DFT results

compound, space group, case, functional, V/N [Å³/atom]
CsCl-type CoSi, "Pm3̄m, No. 221", biaxially strained by -4.5% in the (001) plane, MACE-MPA-0 (machine-learned potential), 10.4